With r2SCAN meta-GGA, we obtain for Mg₆Ge₂Si(001) (Immm, No. 71) (terminated by a half-occupied layer of Mg₂Si over Mg₂Ge, from the bulk band edges) an ionization energy of 3.78 eV.
With HSE06 hybrid DFT, we obtain for chalcopyrite MgSnSb₂(110) (terminated by MgSnSb₂ over MgSnSb₂, from the bulk band edges) an ionization energy of 5.07 eV.
Calculations on the (010) surface of orthorhombic Y2Mo3O12 (Pbcn) (ending in 2 O over 2 O, Mo and 2 Mo, from the bulk band edges) with HSE06 hybrid DFT yield an ionization energy of 10.58 eV.
With r2SCAN meta-GGA, we obtain for the (101) surface of Sr2CuInO3S (P4/nmm) (ending in O over In, from the bulk band edges) an ionization energy of 3.62 eV.
Calculations on AgCuInGaTe₄(001) (I4̄, No. 82) (terminated by a half-occupied layer of Te over CuIn, from the bulk band edges) with r²SCAN+rVV10 yield an ionization energy of 4.54 eV.
With HSE06 hybrid DFT, we obtain for the (100) surface of C12H8Hg2I4N6 (P-1) (ending in I over H, CH, CH, C, N and Hg, from the bulk band edges) an ionization energy of 6.74 eV.
Calculations on CuScOSe(102) (P4/nmm, No. 129) (terminated by CuO over Se, from the bulk band edges) with r2SCAN meta-GGA yield an ionization energy of 4.81 eV.
With r²SCAN+rVV10, we obtain for CdGa₂SnAs₄(110) (I4̄2m, No. 121) (terminated by a half-occupied layer of Ga₂As₂ over CdSnAs₂, from the bulk band edges) an ionization energy of 4.56 eV.
With HSE06 hybrid DFT, we obtain for Ge₂TeSe(100) (Pmc2₁, No. 26) (terminated by a half-occupied layer of GeTe over GeSe, from the bulk band edges) an ionization energy of 4.59 eV.
With HSE06 hybrid DFT, we obtain for Ag₂CdSnTe₄(110) (I4̄2m, No. 121) (terminated by Ag₂Te₂ over CdSnTe₂, from the bulk band edges) an ionization energy of 5.80 eV.
Calculations on Ru₂TiSi(110) (Fm3̄m, No. 225) (terminated by Ru₂TiSi over Ru₂TiSi, from the bulk band edges) with HSE06 hybrid DFT yield an ionization energy of 4.06 eV.
Calculations on LaBN₂(11̄0) (P1̄, No. 2) (terminated by a half-occupied layer of N over B, from the bulk band edges) with HSE06 hybrid DFT yield an ionization energy of 4.87 eV.
With HSE06 hybrid DFT, we obtain for C₁₀H₁₂CuN₄O₄(010) (P2₁/c, No. 14) (terminated by H over C, H, C, H, C and N, from the bulk band edges) an ionization energy of 5.88 eV.
With HSE06 hybrid DFT, we obtain for CuGaTeS(011) (I2₁2₁2₁, No. 24) (terminated by Cu over Te, from the bulk band edges) an ionization energy of 5.29 eV.
Calculations on Sr₂SnS₄(010) (Ama2, No. 40) (terminated by a half-occupied layer of Sr over S, from the bulk band edges) with r²SCAN+rVV10 yield an ionization energy of 4.99 eV.
With HSE06 hybrid DFT, we obtain for BaSb₂Xe₅F₂₂(010) (Fmmm, No. 69) (terminated by F over 4 F, from the bulk band edges) an ionization energy of 10.59 eV.